DFT results

crystal & space group & functional & lowest zone-center optical phonon frequency (negative if imaginary) [cm⁻¹] \\
\hline
CaTiO$_2$Se & No. 156 & GGA-PBE & 143.6 \\